Task: estimate the HSE06 result for Al_{Cd} in Al4 As4 Cd1 Se1 (R3m, #160).
Answer: trap level Et − Ev (+/0) 2.19 eV and trap depth Ec − Et (+/0) 0.04 eV